First-principles data

Ru4Pd4Ni (space group I4/mmm) (+2% uniaxial strain along [001]) was studied in DFT (PBEsol), where its reflectance (589 nm) equals 77.35 %, its optical constant n at 589 nm equals 2.617, its 589 nm extinction coefficient equals 5.757, its optical constant n at 193 nm equals 0.775 and its 193 nm extinction coefficient equals 2.086.
Within rev-vdW-DF2, Sc2SnGeO5 (space group P3m1) is found to have a reflectance (589 nm) of 23.97 %, an optical constant n at 589 nm of 2.764, a 589 nm extinction coefficient of 0.612, an optical constant n at 193 nm of 1.944 and a 193 nm extinction coefficient of 1.931.
Pb3HgTe4 (space group P4/mmm) (pressure: 4 GPa) was studied in DFT (PBEsol), where its reflectance (589 nm) equals 67.16 %, its optical constant n at 193 nm equals 1.385 and its 193 nm extinction coefficient equals 1.885.
ordered Cu3Si0.5Ge0.5 (space group Pmm2) was studied in BEEF-vdW, where its reflectance (589 nm) equals 52.23 %, its optical constant n at 589 nm equals 2.930, its 589 nm extinction coefficient equals 3.014, its optical constant n at 193 nm equals 1.431 and its 193 nm extinction coefficient equals 2.032.
Ir7Hg (space group Fm-3m) (-1.5% (111) biaxial strain) was studied in DFT (r2SCAN), where its reflectance (589 nm) equals 75.72 %, its optical constant n at 589 nm equals 2.441, its 589 nm extinction coefficient equals 5.326, its optical constant n at 193 nm equals 1.177 and its 193 nm extinction coefficient equals 1.858.
ordered Ba0.5Sr0.5O2 (space group C2/m) (pressure: 8 GPa) was studied in GW (G₀W₀@HSE06), where its reflectance (589 nm) equals 8.644 %, its optical constant n at 589 nm equals 1.833, its 589 nm extinction coefficient equals 0.000, its optical constant n at 193 nm equals 2.101 and its 193 nm extinction coefficient equals 0.069.
Within DFT (r2SCAN), Nb3MoRu2 (space group P4/mmm) (-0.75% uniaxial strain along [001]) is found to have a reflectance (589 nm) of 64.31 %, an optical constant n at 589 nm of 4.439, a 589 nm extinction coefficient of 4.490, an optical constant n at 193 nm of 1.003 and a 193 nm extinction coefficient of 3.146.
ordered Ba0.5Sr0.5Co2P4 (space group P4/mmm) (+3% (001) biaxial strain, out-of-plane dimension fixed) was studied in DFT (PBEsol), where its reflectance (589 nm) equals 44.38 %, its optical constant n at 589 nm equals 3.101, its 589 nm extinction coefficient equals 2.342, its optical constant n at 193 nm equals 1.975 and its 193 nm extinction coefficient equals 1.970.
Zr2MoSi2 (space group P4/mbm) ([110], [001] shear strain component = +5.4%) was studied in BEEF-vdW, where its reflectance (589 nm) equals 54.94 %, its optical constant n at 589 nm equals 3.663, its 589 nm extinction coefficient equals 3.283, its optical constant n at 193 nm equals 2.200 and its 193 nm extinction coefficient equals 2.540.
NiCo5Al4 (space group P4/mmm) (at 5 GPa) was studied in DFT (PBEsol), where its reflectance (589 nm) equals 55.72 %, its optical constant n at 589 nm equals 2.408, its 589 nm extinction coefficient equals 3.184, its optical constant n at 193 nm equals 2.091 and its 193 nm extinction coefficient equals 2.040.
Ba2BiPbS6 (space group P4/mmm) was studied in SCAN, where its reflectance (589 nm) equals 24.57 %, its optical constant n at 589 nm equals 2.392, its 589 nm extinction coefficient equals 1.086, its optical constant n at 193 nm equals 1.377 and its 193 nm extinction coefficient equals 1.673.
IrRh2Pt12 (space group I4/m) was studied in OFR2, where its reflectance (589 nm) equals 78.46 %, its optical constant n at 589 nm equals 2.069, its 589 nm extinction coefficient equals 5.385, its optical constant n at 193 nm equals 1.214 and its 193 nm extinction coefficient equals 1.318.
Ca3Ga2O6 (space group I4/mmm) (uniaxial [100] strain of -1%) was studied in hybrid DFT (HSE06), where its reflectance (589 nm) equals 9.310 %, its optical constant n at 589 nm equals 1.878, its 589 nm extinction coefficient equals 0.000, its optical constant n at 193 nm equals 2.177 and its 193 nm extinction coefficient equals 0.232.
BaLaTi2N5 (space group P4/mmm) (uniaxial [001] strain of +1.5%) was studied in DFT (r2SCAN), where its reflectance (589 nm) equals 21.28 %, its optical constant n at 589 nm equals 2.540, its 589 nm extinction coefficient equals 0.612, its optical constant n at 193 nm equals 1.949 and its 193 nm extinction coefficient equals 1.267.
Within DFT (PBEsol), In2AlP3 (space group C2/m) (+0.75% biaxial strain in the (001) plane) is found to have a reflectance (589 nm) of 57.54 %, an optical constant n at 589 nm of 4.369, a 589 nm extinction coefficient of 3.511, an optical constant n at 193 nm of 0.864 and a 193 nm extinction coefficient of 2.544.
Within DFT (r2SCAN), ordered CaAl0.5Ga0.5N (space group P4mm) (using the Ca2InGaN2 cell parameters) is found to have a reflectance (589 nm) of 18.68 %, an optical constant n at 589 nm of 2.205, a 589 nm extinction coefficient of 0.757, an optical constant n at 193 nm of 1.234 and a 193 nm extinction coefficient of 1.580.